Relaxed structures from a DFT study of these cases:
- an As dangling bond (backed by two Ga and one In) with added Cl near the interface of Al2O3 on In0.5Ga0.5As(110)
- an As dangling bond (backed by two Ga and one In) near the interface of Al2O3 on In0.5Ga0.5As(110)

They can include metastable forms and reference structures, such as a clean host or a free molecule. Learned potentials proposed many of the starting structures, and made any amorphous part.

A periodic cell (Al60As54ClGa30H3In24O90, charge +1, net moment 1 μB), relaxed in r2SCAN:
262
Lattice="11.849 0 0 0 12.4576 0 0.4713 -0.3127 30.4117" pbc="T T T"
As 1.681 4.141 0.136
As 1.651 8.234 0.177
As 7.365 8.26 0.182
As 1.665 0 0.291
As 7.808 4.13 0.441
Ga 3.123 6.199 0.488
Ga 9.075 1.895 0.642
Ga 8.896 6.444 0.653
Ga 8.948 10.022 0.722
Ga 2.807 2.118 0.842
Ga 2.752 10.308 0.789
As 7.738 12.274 0.796
H 8.551 12.284 2.075
In 0.246 4.134 2.338
In 0.294 8.218 2.422
In 6.147 4.173 2.538
In 6.076 8.221 2.469
In 0.2 12.374 2.475
As 10.504 2.039 2.626
As 4.485 2.128 2.63
As 4.462 6.17 2.593
As 10.452 6.199 2.551
As 4.423 10.268 2.593
As 10.479 10.252 2.627
In 5.866 12.405 2.692
As 1.756 -0.041 4.618
As 1.717 4.129 4.57
Ga 9.07 6.195 4.635
As 1.766 8.223 4.613
As 7.674 8.253 4.577
Ga 9.037 10.326 4.644
As 7.642 -0.047 4.662
Ga 9.035 2.032 4.656
Ga 3.092 2.072 4.689
As 7.693 4.118 4.681
Ga 3.153 6.16 4.661
Ga 3.088 10.318 4.67
In 0.16 -0.025 6.69
As 10.392 2.038 6.746
In 0.149 4.11 6.662
As 4.5 6.17 6.736
As 10.396 6.179 6.734
In 6.091 8.249 6.666
In 0.151 8.251 6.67
As 4.5 10.333 6.696
As 10.415 10.346 6.702
In 6.073 -0.029 6.751
As 4.484 2.052 6.759
In 6.112 4.111 6.805
Ga 3.127 10.34 8.734
Ga 9.034 10.353 8.745
As 1.775 -0.029 8.771
As 7.685 -0.023 8.816
Ga 9.047 2.045 8.837
Ga 3.124 2.068 8.823
As 1.738 4.117 8.772
Ga 3.123 6.176 8.771
Ga 9.045 6.192 8.816
As 1.759 8.264 8.757
As 7.69 8.263 8.754
As 7.674 4.114 8.971
In 12.005 -0.041 10.822
In 6.108 8.249 10.831
In 11.983 8.304 10.808
As 4.547 10.343 10.752
As 10.372 10.366 10.811
In 6.09 -0.009 10.884
As 4.482 2.047 10.948
As 10.415 2.039 10.918
In 12.009 4.11 10.861
As 4.499 6.185 10.851
As 10.429 6.197 10.877
In 6.089 4.115 11.124
Ga 3.044 6.232 12.812
As 1.765 8.338 12.843
Ga 3.216 10.345 12.786
Ga 8.955 10.356 12.829
As 1.803 -0.089 12.863
As 1.76 4.113 12.939
As 7.673 8.237 12.935
As 7.66 0.019 12.987
Ga 3.087 2.025 12.992
Ga 9.104 2.019 13.028
Ga 9.182 6.265 13.007
As 7.867 4.165 13.397
As 10.312 10.29 14.835
As 4.584 10.419 14.819
In 11.973 12.281 14.833
As 4.214 6.416 14.942
As 10.591 1.986 15.036
As 10.618 6.291 15.008
In 6.066 8.278 15.01
In 0.268 8.429 14.973
In 0.241 4.132 15.06
In 6.15 0.059 15.158
As 4.336 2.011 15.167
In 5.501 4.279 15.397
As 7.94 3.912 15.976
Ga 9.023 6.008 16.849
Ga 2.569 6.536 16.768
Ga 3.144 10.417 16.773
Ga 8.964 10.096 16.883
As 1.603 -0.089 16.964
As 7.967 -0.089 17.099
Ga 2.744 2.053 17.1
As 7.565 8.016 17.152
As 1.462 8.64 17.23
As 1.514 4.321 17.324
Ga 9.964 1.553 17.405
H 4.207 10.641 17.918
O 3.646 6.591 18.327
O 10.331 9.971 18.269
O 11.015 2.787 18.428
O 9.935 5.492 18.731
O 3.376 1.452 18.928
O 10.486 0.483 18.984
O 5.062 3.979 19.131
Al 11.357 4.46 19.09
Al 10.984 11.315 19.204
Al 2.109 0.118 19.332
Cl 8.128 2.943 19.251
Al 3.915 5.239 19.415
O 5.159 9.001 19.538
Al 3.867 7.808 19.593
Al 7.041 8.414 19.62
Al 9.741 9.08 19.712
O 8.042 9.862 19.652
O 8.775 7.638 19.806
O 0.774 11.168 19.754
Al 11.172 1.846 20.007
O 6.251 11.576 19.974
Al 4.02 2.664 20.064
O 2.821 4.088 20.224
Al 8.965 5.983 20.163
O 3.184 11.221 20.209
O 1.073 1.325 20.288
O 2.287 8.314 20.345
Al 4.857 10.59 20.301
Al 6.398 3.897 20.356
O 0.684 5.659 20.368
O 7.293 5.475 20.483
O 4.535 6.484 20.535
Al 1.868 10.058 20.527
O 11.289 8.527 20.633
O 5.737 2.248 20.688
O 10.925 3.597 20.718
O 10.061 10.732 20.739
Al 6.246 0.623 20.81
Al 8.075 11.154 20.78
Al 0.771 7.352 20.886
O 7.979 0.457 21.145
O 6.711 7.938 21.372
Al 1.672 4.59 21.475
Al 5.976 6.276 21.58
O 10.613 1.164 21.666
O 3.447 2.091 21.707
Al 1.78 1.748 21.832
O 9.804 5.91 21.804
O 5.522 4.483 21.897
Al 11.17 9.925 21.964
O 5.12 0.274 22.059
O 1.174 9.926 22.146
O 4.963 10.117 22.068
Al 8.947 1.405 22.214
Al 10.165 4.185 22.221
O 7.741 10.438 22.39
O 1.082 3.196 22.505
Al 6.438 9.208 22.545
O 8.703 3.133 22.616
O 2.637 5.407 22.694
O 0.546 7.021 22.683
Al 4.796 1.908 22.93
O 1.342 0.464 22.982
Al 10.598 7.108 22.974
Al 11.387 0.393 23.071
O 5.205 6.58 23.148
O 10.4 8.84 23.146
Al 4.71 11.508 23.249
Al 4.373 4.987 23.302
O 10.998 11.201 23.285
O 8.923 0.408 23.693
O 11.079 4.378 23.707
Al 1.938 9.611 23.715
O 6.425 1.896 23.836
O 2.869 8.134 23.811
Al 1.962 6.566 23.9
Al 7.929 11.356 23.947
O 4.266 3.37 23.998
Al 7.522 3.271 24.102
O 3.19 10.827 24.134
O 4.062 0.699 24.174
O 6.114 8.715 24.18
O 6.225 11.633 24.173
Al 0.419 2.984 24.286
O 11.126 1.557 24.359
Al 4.513 7.612 24.387
Al 2.31 0.56 24.483
O 10.086 6.694 24.604
Al 10.683 9.992 24.585
O 6.824 4.703 24.679
O 2.026 2.233 24.94
O 3.6 5.99 24.896
O 0.66 9.633 24.9
O 8.834 10.229 24.944
Al 9.448 1.263 25.221
Al 11.198 5.322 25.248
Al 5.944 0.618 25.252
O 8.753 2.898 25.347
O 0.885 6.368 25.369
Al 3.682 2.769 25.538
O 12.048 3.824 25.845
O 7.685 0.428 25.938
Al 6.523 8.489 25.897
O 2.015 -0.227 26.022
Al 3.297 11.008 25.967
O 7.49 6.986 26.063
Al 9.239 7.014 26.144
O 4.789 8.157 26.114
O 5.008 1.799 26.327
Al 6.804 5.292 26.304
O 4.906 11.458 26.295
O 10.746 10.3 26.359
Al 3.762 5.589 26.633
O 2.975 3.964 26.71
O 10.172 5.637 26.751
O 2.491 9.692 26.817
Al 0.626 9.924 26.757
Al 8.955 10.08 26.776
O 10.045 1.399 26.869
O 7.107 9.802 26.919
Al 8.941 3.037 27.149
O 5.342 5.439 27.123
Al 1.156 6.794 27.119
Al 1.302 3.648 27.221
O 9.421 8.351 27.277
O 2.87 6.941 27.419
O 7.7 4.3 27.498
Al 3.709 8.544 27.506
O 12.124 8.251 27.571
Al 7.891 0.322 27.708
Al 5.728 10.72 27.684
Al 1.73 0.306 27.798
O 0.916 1.962 27.801
O 0.721 5.245 27.932
O 0.474 11.443 27.953
O 9.05 11.45 27.97
Al 4.938 1.204 28.07
O 3.368 0.54 28.211
Al 11.056 1.841 28.223
O 6.254 -0.137 28.29
O 7.998 1.972 28.264
O 10.367 3.488 28.306
Al 10.835 5.187 28.335
O 4.704 9.569 28.473
Al 10.64 8.232 28.608
Al 10.7 11.466 28.773
Al 6.918 3.303 28.864
O 5.394 2.55 29.047
O 10.496 6.582 29.346
O 10.682 0.697 29.494
O 10.57 9.794 29.479
H 4.686 5.897 29.776

A periodic cell (Al60As54ClGa30H3In24O90, charge +2), relaxed in r2SCAN:
262
Lattice="11.849 0 0 0 12.4576 0 0.4713 -0.3127 30.4117" pbc="T T T"
As 1.669 4.137 0.122
As 1.65 8.226 0.171
As 7.351 8.265 0.166
As 1.654 12.445 0.28
As 7.81 4.142 0.417
Ga 3.117 6.179 0.472
Ga 9.074 1.901 0.616
Ga 8.889 6.454 0.637
Ga 8.931 10.03 0.707
Ga 2.796 2.106 0.816
Ga 2.759 10.301 0.754
As 7.733 12.283 0.786
H 8.549 12.301 2.063
In 0.238 4.133 2.323
In 0.289 8.221 2.404
In 6.072 8.216 2.45
In 6.139 4.168 2.484
As 10.446 6.207 2.536
In 0.193 12.361 2.457
As 10.501 2.035 2.604
As 4.474 2.127 2.605
As 4.448 6.172 2.576
As 4.418 10.267 2.575
As 10.46 10.251 2.617
In 5.861 12.402 2.671
Ga 9.032 2.013 4.623
As 1.709 4.12 4.551
As 7.685 4.108 4.615
Ga 3.144 6.146 4.643
Ga 9.064 6.179 4.612
As 1.757 8.221 4.596
As 7.66 8.244 4.565
Ga 9.026 10.31 4.635
As 1.749 12.403 4.597
As 7.628 12.402 4.645
Ga 3.087 2.052 4.665
Ga 3.091 10.303 4.652
In 0.146 4.092 6.647
In 0.16 -0.052 6.67
In 6.072 -0.047 6.743
As 4.47 2.037 6.734
As 10.392 2.02 6.706
In 6.098 4.092 6.711
As 4.486 6.165 6.715
As 10.393 6.174 6.707
In 0.149 8.239 6.653
In 6.092 8.231 6.662
As 4.492 10.321 6.687
As 10.401 10.335 6.692
As 1.741 8.236 8.742
As 7.69 8.236 8.749
Ga 3.116 10.301 8.731
As 1.756 -0.061 8.755
As 7.684 -0.056 8.801
Ga 3.111 2.021 8.808
Ga 9.052 2.009 8.798
As 1.729 4.089 8.754
As 7.673 4.085 8.827
Ga 3.114 6.147 8.761
Ga 9.051 6.149 8.793
Ga 9.046 10.315 8.754
As 4.527 10.309 10.75
In 0.169 -0.071 10.839
As 4.495 6.149 10.815
In 6.101 8.209 10.827
In 12.008 8.235 10.831
As 10.401 10.32 10.812
In 6.078 -0.045 10.873
As 4.475 2.025 10.9
As 10.411 2.012 10.881
In 0.172 4.074 10.867
In 6.111 4.071 10.946
As 10.412 6.154 10.878
Ga 3.218 10.273 12.815
Ga 8.968 10.302 12.826
As 1.835 -0.119 12.868
As 1.792 4.063 12.934
Ga 3.142 6.138 12.861
As 1.792 8.237 12.872
As 7.656 8.2 12.931
As 7.65 -0.046 12.959
Ga 3.16 1.984 13.014
Ga 9.047 1.985 12.976
Ga 9.063 6.152 12.967
As 7.676 4.086 13.102
As 10.318 10.249 14.832
As 4.607 10.359 14.828
In 11.986 12.23 14.835
As 10.605 1.953 14.932
In 12.032 8.29 14.946
As 4.392 6.194 14.968
As 10.483 6.16 15.005
In 6.063 8.199 15.027
In 0.25 4.088 15.052
In 6.228 -0.032 15.208
As 4.466 1.983 15.167
In 5.954 4.1 15.188
As 8.125 3.78 16.719
Ga 2.658 6.445 16.713
Ga 3.098 10.34 16.735
As 1.663 -0.081 16.925
Ga 8.965 10.132 16.898
Ga 2.829 2.053 17.07
Ga 9.079 6.026 17.052
As 1.462 8.516 17.141
As 7.956 -0.093 17.198
As 7.584 8.024 17.173
Ga 9.938 1.583 17.322
As 1.537 4.281 17.313
H 4.114 10.495 17.925
O 3.637 6.612 18.332
O 10.345 9.975 18.272
O 10.97 2.82 18.428
O 9.982 5.557 18.84
O 3.399 1.465 18.928
O 10.501 0.502 18.953
Cl 7.947 3.052 19.02
Al 11.374 4.47 19.132
O 5.038 4.016 19.16
Al 10.983 11.335 19.197
Al 2.115 0.135 19.313
Al 3.886 5.271 19.431
Al 3.863 7.838 19.586
Al 7.035 8.45 19.635
O 5.161 9.028 19.556
Al 9.738 9.108 19.723
O 8.043 9.891 19.656
O 0.786 11.181 19.718
O 8.762 7.672 19.848
Al 11.171 1.846 19.983
O 6.247 11.595 20.012
Al 4.013 2.688 20.066
O 2.803 4.107 20.235
O 3.186 11.248 20.215
O 1.081 1.344 20.274
Al 8.974 6.036 20.25
O 2.276 8.342 20.331
Al 4.853 10.611 20.331
Al 6.332 3.971 20.41
O 0.677 5.664 20.393
O 4.528 6.518 20.543
Al 1.866 10.087 20.529
O 7.309 5.482 20.552
O 11.282 8.543 20.645
O 5.769 2.292 20.703
O 10.886 3.594 20.726
O 10.068 10.759 20.739
Al 6.243 0.655 20.824
Al 8.064 11.198 20.765
Al 0.766 7.371 20.89
O 7.992 0.523 21.105
O 6.702 7.972 21.392
Al 1.676 4.608 21.502
Al 5.955 6.326 21.612
O 10.623 1.166 21.659
O 3.452 2.119 21.71
Al 1.783 1.767 21.824
O 5.48 4.53 21.924
O 9.815 5.932 21.856
Al 11.162 9.947 21.972
O 5.122 0.311 22.075
O 1.168 9.958 22.146
O 4.952 10.146 22.093
Al 8.963 1.414 22.222
Al 10.171 4.197 22.244
O 7.734 10.489 22.387
O 1.077 3.209 22.508
O 8.699 3.146 22.602
Al 6.438 9.249 22.562
O 2.632 5.433 22.718
O 0.553 7.053 22.694
O 1.351 0.482 22.979
Al 4.789 1.94 22.951
Al 10.611 7.138 23.003
Al 11.401 0.41 23.068
O 5.194 6.617 23.177
O 10.395 8.866 23.159
Al 4.36 5.024 23.341
O 10.994 11.224 23.295
Al 4.704 11.543 23.264
O 8.913 0.427 23.696
O 11.085 4.39 23.726
Al 1.929 9.642 23.717
O 6.42 1.924 23.849
O 2.864 8.168 23.829
Al 1.958 6.598 23.917
O 4.259 3.397 24.018
Al 7.923 11.38 23.959
Al 7.525 3.291 24.104
O 3.174 10.865 24.141
O 4.061 0.726 24.186
O 6.113 8.752 24.197
O 6.218 11.659 24.188
Al 0.421 2.998 24.3
O 11.124 1.571 24.355
Al 4.506 7.653 24.409
Al 2.311 0.572 24.489
O 10.097 6.717 24.625
Al 10.677 10.017 24.596
O 6.828 4.728 24.671
O 2.023 2.246 24.948
O 3.595 6.02 24.916
O 0.656 9.66 24.907
O 8.827 10.252 24.954
Al 9.45 1.279 25.222
Al 5.949 0.65 25.258
O 8.759 2.917 25.343
Al 11.201 5.337 25.266
O 0.885 6.387 25.384
Al 3.676 2.784 25.554
O 7.687 0.448 25.941
O 12.048 3.837 25.861
Al 6.526 8.512 25.909
O 2.016 -0.205 26.034
Al 3.29 11.023 25.976
O 7.489 7.006 26.067
O 4.791 8.185 26.134
Al 9.238 7.03 26.157
O 5.007 1.816 26.34
Al 6.804 5.312 26.298
O 4.897 11.466 26.312
O 10.74 10.315 26.373
Al 3.761 5.607 26.648
O 2.973 3.981 26.725
O 10.167 5.649 26.764
O 2.486 9.708 26.828
Al 0.622 9.941 26.764
Al 8.948 10.097 26.787
O 10.048 1.419 26.869
O 7.103 9.82 26.94
Al 8.944 3.055 27.146
O 5.345 5.451 27.125
Al 1.158 6.813 27.132
Al 1.303 3.667 27.237
O 9.415 8.367 27.289
O 2.872 6.96 27.436
O 7.7 4.316 27.488
Al 3.705 8.565 27.523
O 12.123 8.269 27.581
Al 7.884 0.338 27.712
Al 5.72 10.735 27.701
Al 1.729 0.325 27.803
O 0.916 1.978 27.811
O 0.72 5.265 27.946
O 0.471 11.462 27.957
O 9.046 11.47 27.977
Al 4.936 1.22 28.08
O 3.363 0.567 28.234
Al 11.056 1.859 28.222
O 6.251 -0.119 28.3
O 7.995 1.99 28.259
O 10.366 3.503 28.314
Al 10.834 5.201 28.344
O 4.692 9.591 28.505
Al 10.638 8.248 28.612
Al 6.911 3.322 28.848
Al 10.696 11.481 28.77
O 5.391 2.568 29.056
O 10.494 6.598 29.355
O 10.677 0.715 29.495
O 10.565 9.81 29.484
H 4.677 5.895 29.759

A periodic cell (Al60As54ClGa30H3In24O90, charge -2), relaxed in r2SCAN:
262
Lattice="11.849 0 0 0 12.4576 0 0.4713 -0.3127 30.4117" pbc="T T T"
As 1.683 4.123 0.13
As 1.652 8.222 0.179
As 7.372 8.247 0.179
As 1.662 12.426 0.302
As 7.823 4.116 0.457
Ga 3.123 6.185 0.48
Ga 9.09 1.869 0.641
Ga 8.907 6.433 0.645
Ga 8.957 10.01 0.714
Ga 2.81 2.091 0.821
Ga 2.759 10.288 0.802
As 7.741 12.258 0.804
H 8.548 12.267 2.086
In 0.257 4.12 2.341
In 0.301 8.21 2.429
In 6.139 4.162 2.523
As 10.46 6.189 2.54
In 6.082 8.208 2.471
In 0.208 12.349 2.491
As 10.516 2.019 2.617
As 4.478 2.115 2.613
As 4.457 6.163 2.583
As 10.473 10.236 2.628
As 4.428 10.255 2.599
In 5.866 12.396 2.703
Ga 9.038 2.022 4.643
As 1.717 4.123 4.568
As 7.696 4.11 4.63
Ga 9.071 6.189 4.627
As 1.762 8.223 4.617
As 7.665 8.244 4.582
As 1.756 12.401 4.627
Ga 3.091 2.059 4.687
Ga 3.151 6.161 4.66
Ga 3.098 10.31 4.687
Ga 9.028 10.317 4.651
As 7.633 12.406 4.668
In 0.153 -0.037 6.705
As 4.47 2.045 6.746
As 10.392 2.029 6.713
In 0.141 4.109 6.671
In 6.096 4.108 6.728
As 4.487 6.174 6.724
As 10.393 6.186 6.714
In 6.09 8.248 6.694
In 0.141 8.26 6.68
As 4.493 10.332 6.714
As 10.395 10.346 6.702
In 6.075 -0.032 6.784
As 1.739 -0.031 8.786
As 7.673 -0.026 8.845
Ga 9.045 2.046 8.813
Ga 3.095 2.056 8.826
As 1.722 4.123 8.767
As 7.674 4.115 8.818
Ga 3.095 6.198 8.773
Ga 9.042 6.194 8.812
As 1.729 8.277 8.761
As 7.681 8.272 8.776
Ga 3.107 10.348 8.767
Ga 9.041 10.356 8.782
As 4.477 6.2 10.805
As 4.49 10.359 10.794
As 10.386 10.364 10.838
In 6.06 -0.002 10.936
In 12.002 -0.017 10.888
As 4.45 2.055 10.9
As 10.39 2.055 10.885
In 6.066 4.121 10.914
In 12.003 4.119 10.887
As 10.402 6.2 10.884
In 6.072 8.271 10.862
In 11.999 8.287 10.872
As 1.795 4.132 12.93
Ga 3.147 6.211 12.884
As 1.774 8.29 12.917
As 7.636 8.269 12.949
Ga 3.16 10.369 12.874
Ga 8.93 10.396 12.856
As 1.751 -0.039 12.961
As 7.609 0.032 13.03
Ga 3.138 2.038 13.035
Ga 8.995 2.088 12.969
As 7.617 4.151 13.014
Ga 9.014 6.204 12.969
As 4.619 10.439 14.846
In 11.812 -0.046 14.917
As 10.265 10.333 14.865
As 10.436 2.132 14.972
In 12.044 4.161 14.999
As 4.443 6.173 14.962
As 10.416 6.211 15.012
In 11.942 8.361 14.961
As 4.492 2.067 15.143
In 6.025 8.249 15.058
In 6.126 4.119 15.23
In 6.252 0.057 15.36
Ga 2.671 6.469 16.665
Ga 3.061 10.369 16.706
As 1.637 -0.055 16.883
Ga 8.897 10.337 16.94
Ga 2.822 2.07 17.006
Ga 8.968 5.979 17.033
As 1.454 8.523 17.115
As 1.53 4.301 17.24
As 7.599 8.113 17.159
Ga 9.425 2.176 17.261
As 7.873 0.102 17.449
As 7.639 3.992 17.358
H 4.033 10.529 17.947
O 3.549 6.605 18.347
O 10.308 10.004 18.283
O 10.909 2.92 18.514
O 3.356 1.459 18.852
O 10.034 5.591 18.861
O 10.507 0.502 19.076
O 4.857 4.074 19.105
Al 11.473 4.564 19.09
Al 10.956 11.356 19.216
Al 2.096 0.138 19.26
Al 3.655 5.25 19.468
Al 3.816 7.818 19.586
Al 7.028 8.39 19.621
O 5.12 8.99 19.552
Al 9.717 9.087 19.706
O 8.02 9.842 19.679
O 0.78 11.168 19.689
Al 11.234 1.831 19.935
O 8.753 7.641 19.898
Al 3.998 2.669 19.984
O 6.24 11.529 20.041
Al 6.336 3.943 20.13
Cl 8.601 3.098 20.223
O 2.65 3.993 20.248
O 0.794 5.809 20.237
Al 8.924 5.968 20.208
O 3.189 11.287 20.238
O 1.131 1.311 20.299
O 5.809 2.221 20.255
O 2.275 8.406 20.335
Al 4.833 10.58 20.3
O 7.175 5.546 20.408
Al 1.868 10.13 20.53
O 4.358 6.478 20.594
O 11.266 8.557 20.648
Al 6.297 0.656 20.702
O 10.036 10.736 20.762
Al 8.062 11.156 20.774
O 11.416 3.771 20.852
Al 0.783 7.428 20.859
O 7.994 0.438 21.182
Al 1.398 4.496 21.433
O 6.612 7.925 21.377
Al 5.875 6.247 21.53
O 10.68 1.285 21.7
O 3.559 2.074 21.669
Al 1.883 1.712 21.828
O 5.425 4.388 21.797
O 9.781 5.882 21.842
Al 11.148 9.941 21.96
O 5.303 0.406 22.094
O 1.159 9.966 22.142
O 4.954 10.18 22.091
Al 8.979 1.478 22.168
Al 10.248 4.17 22.225
O 7.734 10.422 22.401
Al 6.412 9.217 22.532
O 1.204 3.075 22.644
O 2.489 5.348 22.655
O 0.518 7.054 22.658
O 8.883 3.133 22.88
O 1.402 0.427 22.988
Al 4.844 1.967 22.966
Al 10.58 7.122 22.961
Al 11.435 0.431 23.057
O 5.153 6.47 23.14
Al 4.224 4.929 23.157
O 10.403 8.86 23.173
Al 4.77 11.6 23.227
O 11.002 11.238 23.281
O 8.938 0.456 23.694
O 11.206 4.403 23.691
Al 1.953 9.633 23.685
O 2.856 8.132 23.766
O 6.458 1.978 23.921
Al 1.914 6.56 23.857
Al 7.963 11.39 23.904
O 4.253 3.391 24.024
O 3.206 10.852 24.122
O 4.091 0.713 24.15
Al 7.633 3.296 24.188
O 6.091 8.655 24.151
O 6.26 11.666 24.21
Al 0.487 2.955 24.32
O 11.195 1.526 24.419
Al 4.485 7.553 24.354
Al 2.347 0.524 24.495
O 10.083 6.679 24.597
Al 10.702 10.03 24.579
O 6.964 4.743 24.727
O 3.511 5.992 24.874
O 0.687 9.666 24.894
O 8.854 10.28 24.942
O 2.062 2.176 25.048
Al 6.032 0.686 25.243
Al 9.518 1.273 25.231
Al 11.212 5.31 25.238
O 0.864 6.384 25.368
O 8.818 2.896 25.46
Al 3.699 2.762 25.567
O 12.063 3.813 25.868
Al 6.506 8.467 25.87
Al 3.309 10.954 25.946
O 2.045 -0.267 26.038
O 7.709 0.461 25.975
O 7.495 6.993 26.107
Al 9.246 7.001 26.132
O 4.776 8.119 26.09
O 5.022 1.777 26.345
Al 6.831 5.29 26.343
O 4.894 11.399 26.327
O 10.761 10.292 26.367
Al 3.751 5.589 26.591
O 2.991 3.96 26.734
Al 0.644 9.915 26.748
O 10.175 5.622 26.751
O 2.501 9.656 26.822
Al 8.959 10.07 26.758
O 10.069 1.336 26.916
O 7.113 9.774 26.895
O 5.33 5.428 27.086
Al 1.162 6.786 27.107
Al 8.953 3.015 27.223
Al 1.321 3.633 27.232
O 9.438 8.343 27.264
O 2.873 6.921 27.429
Al 3.724 8.512 27.498
O 7.692 4.277 27.561
O 12.136 8.244 27.572
Al 7.912 0.303 27.726
Al 5.742 10.68 27.685
Al 1.754 0.289 27.783
O 0.939 1.945 27.824
O 0.733 5.24 27.937
O 0.494 11.429 27.957
O 9.051 11.414 27.984
Al 4.954 1.161 28.077
Al 11.084 1.815 28.243
O 6.272 -0.174 28.3
O 3.374 0.539 28.252
O 8.022 1.94 28.33
O 10.394 3.468 28.336
Al 10.849 5.175 28.327
O 4.737 9.508 28.479
Al 10.65 8.221 28.595
Al 10.712 11.445 28.758
Al 6.923 3.267 28.908
O 5.405 2.503 29.07
O 10.502 6.571 29.338
O 10.7 0.667 29.512
O 10.584 9.777 29.479
H 4.681 5.88 29.763
